Task: estimate the rev-vdW-DF2 result for a 3-monolayer-thick WSe2 film stacked as AbA CaC AbA (sites lettered from the bottom, anions in capitals) (remark: not checked against measurements).
Answer: valence band maximum relative to the vacuum above -5.168 eV and conduction band minimum relative to the vacuum above -3.992 eV

Task: estimate the transition-state theory on optB88-vdW//r2SCAN+rVV10 result for the reaction [C2H3O2]* + Ru(EtCp)(dmpd) → dmpd* + [C2H3O2]Ru(EtCp) (Ru(EtCp)(dmpd) = (2,4-dimethylpentadienyl)(ethylcyclopentadienyl)ruthenium) at a full inhibitor layer of acetic acid (bound by AcOH + OH* → C2H3O2* + H2O; 3.4 per nm²), less one molecule per cell, on amorphous SiO2 surface with an OH density of 4.1 nm⁻² (1.45 nm² cell, gas at 10 Pa) (remark: not checked against measurements; a higher saddle may lie on the way; from a constrained structure, not a true saddle; one patch of a glass that a learned potential made; the slab has a lower form; with estimated vibrations).
Answer: log10 of the rate constant of the reaction from the adsorbed state in s⁻¹ (250 °C) -26.4

Task: estimate the rev-vdW-DF2 result for the Si(CH3)(N(CH3)2) surface species on Mo(110).
Answer: net Bader charge on the adsorbate -0.29 e, work function change on adsorption (one adsorbate per 1.12 nm²) -0.69 eV and highest harmonic wavenumber of the adsorbate 3020 cm-1

Task: estimate the ωB97M-V//ωB97X-D3(BJ) result for the gas-phase dissociation MoO(NMe2) → MoO + NMe2 (remark: not checked against measurements).
Answer: bond dissociation energy at 0 K 3.56 eV

Task: estimate the transition-state theory on rev-vdW-DF2//r2SCAN+rVV10 result for Hf(NO3)4 adsorbed on a full inhibitor layer of butanethiol (bound by BuSH → C4H9S* + ½ H2; 5.7 per nm²) on clean ruthenium (0001) surface (1.57 nm² cell, gas at 10 Pa) (remark: not checked against measurements; the adsorbed precursor is ionized, so this holds only at about one per cell; with estimated vibrations).
Answer: log10 of the equilibrium fractional coverage by the intact molecule, ignoring reactions (250 °C) -7.1

Task: estimate the LAK on r2SCAN geometries result for an O atom (of a hydroxyl; neighbours Ga at 2.09 Å (which has 5 O), In at 2.11 Å (5 O), Zn at 2.23 Å (5 O); H at 0.991 Å; 0.99 Å from the defect) at interstitial H (charge +1; as a hydroxyl; nearest metals In at 2.5 Å, Ga at 2.6 Å, Ga at 2.7 Å, Zn at 2.7 Å and In at 3.0 Å) in amorphous InGaZnO4 (remark: such values missed their lab check; a learned potential made the glass).
Answer: quadrupole coupling C_Q of ¹⁷O -4.97 MHz and field-gradient asymmetry η 0.75

Q: What does HSE06 on r2SCAN geometries give for a Zn atom (bonded to 4 O at 1.90 to 2.00 Å) in amorphous indium zinc oxide with an atomic In:Zn ratio of 1:1 (defect-free, quenched sample 4) (remark: such values missed their lab check; a learned potential made the glass)?
A: The quadrupole coupling C_Q of ⁶⁷Zn is -14.0 MHz.

Q: What does r2SCAN-D4//ωB97X-D3(BJ) give for e + Ni(CO)3(NH3) → NH3 + Ni(CO)3+ + 2e (dissociative ionization, gas phase) (remark: not checked against measurements; the double hybrid and the other functionals disagree)?
A: The thermochemical threshold energy at 0 K is 9.44 eV.

Q: What does rev-vdW-DF2 + harmonic transition-state theory give for outward diffusion of S at the Ni/Si-terminated NiSi(111) surface (axes b < a < c, 1.3 S atoms/nm², from its most stable site up to 2.15 Å deep to that on the surface) (remark: not checked against measurements; a whole plane shifted sideways, so it may depend on the slab's size; metastable, as a structure with a displaced host atom lies over 1 eV lower; rough, as the saddle is mainly a motion of other atoms; the saddle leads to a state with a displaced host atom; almost no barrier, so only a formal rate)?
A: The log10 of the rate constant in s⁻¹ (200 °C) is 13.0, the log10 of the rate constant in s⁻¹ (300 °C) is 13.1 and the log10 of the rate constant in s⁻¹ (400 °C) is 13.1.

Q: What does vdW-DF2 give for EtCOOH adsorbed on bare RuAl(110) (coverage 1.00 per nm², intact)?
A: The shortest bond from adsorbate C to surface Ru is 2.14 Å.

Q: What does r2SCAN-D4//ωB97X-D3(BJ) give for the gas-phase protolysis MoCp(CO)2(NO) + HCl → MoCl(CO)2(NO) + CpH (remark: the same calculation in ωB97M-V missed its lab check on transition metals' reaction enthalpies)?
A: The reaction enthalpy at 298 K is 90.2 kJ/mol.

Q: What does HSE06-D3(BJ)//r2SCAN+rVV10 with a ωB97M-V cluster correction give for the reaction SiH2(g) + Cl* → SiH2Cl* (insertion in a surface bond) at a surface Si atom on Si(110) surface covered with adsorbed chlorine (1.25 nm² cell) (remark: not checked against measurements; a structure isn't fully relaxed; includes the strain of a crowded layer)?
A: The transition-state energy (relative to the separated reactants) is 0.06 eV.

Q: What does ωB97M-V/SMD//B3LYP-D4 with 12 explicit outer waters give for the aqueous equilibrium [Bi(H2O)8]³⁺ + C2H4O7P2⁴⁻ ⇌ [Bi(C2H5O7P2)(OH)(H2O)4]⁻ + 3 H2O (ligand, in any protonation state: 1-hydroxyethane-1,1-diphosphonate) (remark: this method missed its lab check; the method's mean absolute error on like measurements is 1.8 log units)?
A: The log10 of the binding constant at 25 °C is 22.1 and the standard Gibbs energy of reaction at 25 °C is -125.9 kJ/mol.

Task: estimate the scalar-relativistic MP2 result for an isolated pair of neutral Pd and La atoms (lowest electronic state found, relative to the separate atoms) (remark: not checked against measurements).
Answer: interaction energy (0.6 Å apart) 1937.3 eV, interaction energy (0.7 Å apart) 1120.9 eV, interaction energy (0.8 Å apart) 691.2 eV, interaction energy (0.9 Å apart) 429.4 eV, interaction energy (1 Å apart) 263.3 eV and interaction energy (1.1 Å apart) 161.2 eV

Task: estimate the r2SCAN ΔSCF on r2SCAN+rVV10 geometries result for a C atom (in C2H4; bonded to 2 H and C, and to Si of the surface) of reacted C2H4 (inserted into a surface Si-N bond) on amorphous Si3N4 with 4.3 NH2 and 4.3 NH per nm² (coverage 0.86 per nm²) (remark: not checked against measurements; one small patch, and a learned potential made the glass; the surface is metastable, as it has a lower form; other products may be lower).
Answer: core-level C 1s binding-energy shift (relative to C bonded to 2 H and C in gaseous C2H4) -2.91 eV, initial-state part of the C 1s shift (relative to C bonded to 2 H and C in gaseous C2H4) -1.19 eV and final-state (screening) part of the C 1s shift (relative to C bonded to 2 H and C in gaseous C2H4) -1.72 eV

Task: estimate the r2SCAN ΔSCF on r2SCAN+rVV10 geometries result for a Cl atom (in Cl3Si; bonded to Si) of reacted SiCl4 (split into Cl3Si (on Ti) and Cl (on Ti)) on bare, unpassivated (100) TiN (coverage 0.86 per nm²) (remark: not checked against measurements; other products may be lower).
Answer: initial-state part of the Cl 2p3/2 shift (relative to Cl bonded to Si in gaseous SiCl4, after adding the adsorbate-free surface's work function) -2.23 eV

Q: What does PBE0-D3(BJ) give for gaseous VCl4?
A: The dipole moment is 0.00 D, the HOMO energy is -8.09 eV, the calculated HOMO-LUMO gap is 3.28 eV, the zero-point energy is 14.8 kJ/mol, the standard entropy at 298 K is 364 J/(mol K) and the harmonic wavenumber of the strongest infrared band is 490 cm-1.

Q: What does ωB97M-V with measured sublimation enthalpies and rev-vdW-DF2's formation energy of the solid give for the reaction RhH(PF3)4(g) + 2 SiH2I2(g) → RhSi(s) + SiI4(g) + 4 PF3(g) + 5/2 H2(g) (remark: this method missed its lab check)?
A: The reaction enthalpy at 298 K is -0.21 eV.

Q: What does CCSD(T)//ωB97X-D3(BJ) give for the gas-phase dissociative ionization e⁻ + CH2FCF2 → CH2FCF + F⁺ + 2 e⁻ (parent molecule: 1,1,2-trifluoroethyl radical) (remark: not checked against measurements)?
A: The thermochemical threshold energy at 0 K is 21.86 eV.

Task: estimate the HSE06 on r2SCAN+rVV10 geometries result for a free-standing (110) film of 4 cation layers cut from tetragonal (P42/nmc) HfO2 (indexed on a 3.6 × 3.6 × 5.2 Å cell, in-plane lattice relaxed, with areas as cut, bare, held to its symmetry) (remark: this method missed its lab check; keeps its phase only while its symmetry is held; the k-mesh can miss a band edge).
Answer: ionisation energy (from the bulk band edge, mean of both faces) 9.19 eV

Q: What does harmonic transition-state theory on rev-vdW-DF2 give for the MoSi2(110) surface step CH3CHCH2(a) → CH3CHCH(a) + H(a) (tetragonal phase, Mo/Si-terminated) (remark: this method missed its lab check on barriers)?
A: The log10 of the forward rate constant in s⁻¹ (200 °C) is 8.2, the log10 of the forward rate constant in s⁻¹ (300 °C) is 9.1, the log10 of the forward rate constant in s⁻¹ (400 °C) is 9.8, the log10 of the backward rate constant in s⁻¹ (300 °C, per site at unit coverages) is 9.1 and the log10 of the reaction probability per collision from the gas (300 °C) is 0.0.

Q: What does PBEsol give for Zn-substituted wurtzite AlN, 18.8% on cation sites, with 6.25% of N sites vacant to compensate (stress-free, one quasi-random Al39Zn9N45 cell, single domain) (remark: the same calculation in r2SCAN+rVV10 missed its lab check)?
A: The piezoelectric constant d33 is 7.1 pm/V, the piezoelectric constant d31 is -2.9 pm/V, the piezoelectric constant d15 is -3.7 pm/V and the piezoelectric constant d33,f of a clamped film (along c) is 5.09 pm/V.

Task: estimate the ωB97M-V//ωB97X-D3(BJ) result for the gas-phase protolysis IrCp(CO)2 + HI → IrI(CO)2 + CpH (remark: this method missed its lab check on activation energies).
Answer: activation enthalpy at 298 K (from separated reactants, singlet path) 116.6 kJ/mol

Task: estimate the HSE06 on r2SCAN geometries result for an O atom (bonded to 4 In; 3.96 Å from the defect) at interstitial H (charge -1; as H on metal; nearest metals In at 1.9 Å, In at 2.1 Å, In at 2.9 Å, In at 3.2 Å and In at 3.7 Å) in amorphous 3:1:1 indium-gallium-zinc oxide (remark: such values missed their lab check; a learned potential made the glass; usually not the lowest form at this charge; includes a lasting rearrangement of the glass).
Answer: quadrupole coupling C_Q of ¹⁷O 3.19 MHz